HSE06+D3 gives PtTiZr2S8 [P2/m] (+2.4% uniaxial strain along [010]) a longest Ti–X distance (X = first-shell neighbor) of 2.467 Å and an average strain perpendicular to the loading direction of -0.474 %. r²SCAN gives TiWAl6 [C2/m] (-0.5% uniaxial strain along [100]) a longest Ti–X distance (X = first-shell neighbor) of 2.833 Å and an average strain perpendicular to the loading direction of 0.088 %. GGA-PBEsol predicts that B19 AuTi (at 7.5 GPa) has a longest Ti–X distance (X = first-shell neighbor) of 2.880 Å and a relative volume variation of -4.417 %. r²SCAN gives cadmium titanate [Pnma] (+1.6% uniaxial strain along [001]) a longest Ti–X distance (X = first-shell neighbor) of 1.984 Å and an average strain perpendicular to the loading direction of -0.472 %. GGA-PBEsol predicts that inverse spinel Mg2TiO4 [Imma] has a longest Ti–X distance (X = first-shell neighbor) of 1.999 Å. r²SCAN predicts that titanium monoselenide [Pnma] has a longest Ti–X distance (X = first-shell neighbor) of 2.963 Å. r²SCAN gives Ti5Pt [Cmmm] a longest Ti–X distance (X = first-shell neighbor) of 3.357 Å. r2SCAN+D3(BJ) gives TiSnZr2Te8 [C2/m] (+3% biaxial strain in the (001) plane) a longest Ti–X distance (X = first-shell neighbor) of 2.859 Å and an out-of-plane strain ε_⊥ for the (001) orientation of -2.919 %. r²SCAN gives Zr2TiCo3Cu6 [Fmmm] (+1.6% biaxial strain in the (001) plane) a longest Ti–X distance (X = first-shell neighbor) of 2.726 Å and an out-of-plane strain ε_⊥ for the (001) orientation of -1.541 %. r²SCAN predicts that PdTiGe [Pnma] (+0.5% uniaxial strain along [001]) has a longest Ti–X distance (X = first-shell neighbor) of 3.404 Å and an average strain perpendicular to the loading direction of -0.162 %. r²SCAN predicts that Au6PdTi [C2/m] (+2% uniaxial strain along [100]) has a longest Ti–X distance (X = first-shell neighbor) of 2.922 Å and an average strain perpendicular to the loading direction of -0.843 %. GGA-PBEsol predicts that Ti2ZrBa3O9 [Amm2] (+1% biaxial strain in the (001) plane) has a longest Ti–X distance (X = first-shell neighbor) of 2.052 Å and an out-of-plane strain ε_⊥ for the (001) orientation of -0.601 %. r²SCAN predicts that ordered Zr0.5Ti0.5TaN2 [Pmm2] (-2% biaxial strain in the (001) plane) has a longest Ti–X distance (X = first-shell neighbor) of 2.248 Å and an out-of-plane strain ε_⊥ for the (001) orientation of 1.204 %. r²SCAN gives Nb2Ti [Cmcm] (-1% biaxial strain in the (100) plane) a longest Ti–X distance (X = first-shell neighbor) of 3.382 Å and an out-of-plane strain ε_⊥ for the (100) orientation of 1.190 %. HSE gives ramsdellite-type titanium dioxide (-1.2% uniaxial strain along [001]) a longest Ti–X distance (X = first-shell neighbor) of 2.061 Å and an average strain perpendicular to the loading direction of 0.334 %. r²SCAN gives Al3Ni3RuTi [Amm2] (-0.8% uniaxial strain along [100]) a longest Ti–X distance (X = first-shell neighbor) of 2.951 Å and an average strain perpendicular to the loading direction of 0.227 %.